BaYbIn4 in P-6m2 by GGA-PBE => density 6.96 g/cm³, energy above competing phases 19 meV/atom, cohesive energy 2.58 eV/atom, states at Fermi level 0.38 per eV per atom